Task: estimate the transition-state theory on HSE06-D3(BJ)//r2SCAN+rVV10 result for the reaction APTES → C9H22NO3Si* + H* (by N-H scission, opening one of the surface's Si-O bonds; APTES = (3-aminopropyl)triethoxysilane) on methylated a-SiO$_{2}$ representing SiOCH, with surface densities of 2.8 nm⁻² for Si-CH$_{3}$ and 1.4 nm⁻² for OH (1.45 nm² surface unit cell, gas-phase pressure of 10 Pa) (remark: r2SCAN+rVV10 missed its lab check on sticking probabilities; one patch of a glass that a learned potential made; the product can fall back, so it assumes a further step that takes 1 s; the slab may have a lower form; with estimated vibrations).
Answer: log10 of the net rate per site in s⁻¹, ignoring competing reactions (150 °C) -7.4, log10 of the net rate per site in s⁻¹, ignoring competing reactions (250 °C) -9.3, log10 of the net rate per site in s⁻¹, ignoring competing reactions (350 °C) -10.8 and log10 of the net rate per site in s⁻¹, ignoring competing reactions (450 °C) -11.9